First-principles data

| Formula | Symmetry | Theory | Remark | E_f [eV atom⁻¹] |
|---|---|---|---|---|
| Al3 Mg2 Sb3 Te3 Zn1 | Cm, monoclinic | PBEsol+D3(BJ) | doubtful: it includes the strain energy of another functional's geometry | -0.28 |
| CdZn6O7 | C2 | DFT (LDA) | doubtful: it includes the strain energy of another functional's geometry | -1.63 |